DFT results

an MFM capacitor at V = 0 (film: Pca21 HfO2 (001), both electrodes: IrO2 (100) with O termination) (8 cation planes thick, rutile IrO2 strained to fit the film, abrupt single-domain model, polarization counted from cubic fluorite, polarized from bottom to top, with one O moved from the film's outermost layer into the electrode at the bottom interface, one per 79 Å², neutral cell, planes counted from the interface that the polarization points away from) was studied in r²SCAN+rVV10 (remark: not checked against measurements; the electrode is strained by up to 5.1%; the film became distorted at an interface), where its N(EF) in cation plane 7 equals 0.0030 per eV per cation and its N(EF) in cation plane 8 equals 0.053 per eV per cation.
an MFM capacitor at V = 0 (film: Pca21 Hf0.5Zr0.5O2 (001), both electrodes: TiN (111) with Ti termination) (8 cation planes thick, ordered alloy, rock-salt TiN strained to fit the film, abrupt single-domain model, polarization counted from cubic fluorite, with 1/2 H added for each outermost cation at its top interface, polarized toward the top interface, planes counted from the interface that the polarization points away from) was studied in r²SCAN+rVV10 (remark: not checked against measurements), where its N(EF) in cation plane 7 equals 0.014 per eV per cation and its N(EF) in cation plane 8 equals 0.23 per eV per cation.
Within r²SCAN+rVV10, a short-circuited HfN(111)/Al0.75Y0.25N(0001)/HfN(111) capacitor with a wurtzite film and N-terminated electrodes (8 cation layers thick, ordered alloy with zigzag minority-cation chains, rocksalt HfN strained to match the film, abrupt interfaces, single domain, layers numbered from the interface the polarization points away from) (remark: not checked against measurements; an electrode reconstructed) is found to have a N(EF) in cation plane 7 of 0.00041 per eV per cation and a N(EF) in cation plane 8 of 0.0045 per eV per cation.
a short-circuited metal-ferroelectric-metal capacitor of P4mm KNbO3(001) with NbO2-terminated SrNbO3(001) as the metal (17 cation planes thick, ending in KO, cubic perovskite SrNbO3 strained to fit the film, started as one domain, polarity named as it started, planes counted from the interface that the polarization points away from) was studied in r²SCAN+rVV10 (remark: not checked against measurements; the film split into two opposed domains, so its polarization and field are only means), where its N(EF) in cation plane 7 equals 0.0072 per eV per cation, its N(EF) in cation plane 8 equals 0.70 per eV per cation, its N(EF) in cation plane 9 equals 0.011 per eV per cation, its N(EF) in cation plane 10 equals 0.97 per eV per cation, its N(EF) in cation plane 11 equals 0.012 per eV per cation and its N(EF) in cation plane 12 equals 0.79 per eV per cation.